1. amorphous HfO2 with 6.7 OH per nm², trimethylindium adsorbed on a full inhibitor layer of butanethiol (bound by BuSH + OH* → C4H9S* + H2O; 3.3 per nm²), less one molecule per cell,, 1.19 nm² cell: r2SCAN+rVV10 (remark: one patch of a glass that a learned potential made) minimum interatomic distance between In of the adsorbed molecule and O of the substrate surface 2.34 angstrom, precursor In height above the top non-hydrogen atom of the undisturbed layer 0.2 angstrom, net charge of the adsorbed molecule by Bader charge analysis -0.04 e